C26H36B10O8 in P-1 by r2SCAN+rVV10 -> nearest neighbours (C–H) 1.08 Å, nearest neighbours (H–B) 1.18 Å, nearest neighbours (C–O) 1.21 Å, nearest neighbours (C–C) 1.39 Å
LaRh3Sb2 in C2/m by r²SCAN -> nearest neighbours (Rh–Sb) 2.54 Å, nearest neighbours (La–Sb) 3.22 Å
FrNbBr6 in C2/c by r2SCAN+rVV10 -> nearest neighbours (Nb–Br) 2.52 Å, nearest neighbours (Fr–Br) 3.75 Å
C13H13N3O3 in P-1 by r2SCAN+rVV10 -> nearest neighbours (C–H) 1.08 Å, nearest neighbours (O–N) 1.24 Å, nearest neighbours (C–N) 1.33 Å, nearest neighbours (C–C) 1.35 Å, nearest neighbours (C–O) 1.35 Å